Q: What does r2SCAN+rVV10 give for KIn5S8 [C2/m]?
A: The B_0 is 48 GPa.

Task: estimate the optB86b-vdW result for ZrAu [Cmcm].
Answer: crystallographic density D_x 11.93 g/cm^3, E_hull (compound itself excluded from the hull) 57 meV per atom and DOS at E_F 1.17 per eV per atom

Task: estimate the Boltzmann equation in r2SCAN result for BiMoO4 [Cmcm] (remark: without scattering by electrons; metallic, and in good metals electrons carry most of the heat; the lattice part leaves out scattering by electrons, so may be too high).
Answer: ratio of maximum to minimum directional lattice thermal conductivity at 300 K from the Boltzmann transport equation with the r2SCAN functional 2.91, lattice thermal conductivity along the least conductive direction at 300 K (r2SCAN) 2.46 W/(m K) and average κ_L at 300 K (BTE, r2SCAN) 4.29 W/(m K)

Task: estimate the r2SCAN meta-GGA result for the (1 0 2) surface plane of GdCuS2 [P21/c, monoclinic].
Answer: ionisation energy 4.78 eV

Q: What does r2SCAN meta-GGA give for the (0 0 1) surface plane of calcium nickel nitride [P42/mmc, tetragonal] (spin polarization neglected)?
A: The surface formation energy is 1.45 J m⁻².

Task: estimate the derived from Eliashberg theory (on r2SCAN's linear response, with PBEsol's spin-orbit correction) result for HfZr5N4 [C2/m].
Answer: depairing current density J_d of the defect-free crystal 19.4 MA/cm²

Task: estimate the G0W0@r2SCAN, before the exciton result for In4Te3S [P63mc, hexagonal].
Answer: theoretical G₀W₀ quasiparticle gap (excitonic effects neglected) 0.96 eV

Task: estimate the G0W0@r2SCAN result for NiBe2 [Fddd, orthorhombic].
Answer: inelastic lifetime τ of 2 eV electrons in the G0W0 approximation 8.0 fs, inelastic mean free path (IMFP) of 2 eV electrons from G₀W₀ 7.7 nm, inelastic mean free path (IMFP) of 5 eV electrons from G₀W₀ 2.3 nm, G0W0 hole lifetime at 2 eV 8.9 fs and inelastic scattering length of holes at 2 eV in the G0W0 approximation 1.4 nm

Task: estimate the r2SCAN meta-GGA result for the (01-18) surface plane of Sc4Bi3Se [R-3m, rhombohedral].
Answer: surface formation energy 0.49 J m⁻²

Task: estimate the r2SCAN meta-GGA result for AgInSeS [I212121, orthorhombic].
Answer: B_0 54 GPa

Task: estimate the Boltzmann equation in r2SCAN result for ZrVO4 [P2/c, monoclinic] (remark: without scattering by spins).
Answer: ratio of maximum to minimum directional lattice thermal conductivity at 300 K from the Boltzmann transport equation with the r2SCAN functional 1.71, lattice thermal conductivity along the least conductive direction at 300 K (r2SCAN) 6.31 W/(m K) and average κ_L at 300 K (BTE, r2SCAN) 8.77 W/(m K)

Q: What does r2SCAN meta-GGA give for Ca5Si7 [P-62m, hexagonal]?
A: The plasma frequency anisotropy ω_p,mid/ω_p,max along the principal axes is 0.31, the solar absorptance α_s (flat surface) is 57 %, the plasmonic quality factor −ε_1/ε_2 at 1064 nm is 0.00, the reflectivity at 1064 nm is 44 % and the polarization contrast in reflectance at 1064 nm is 10 points.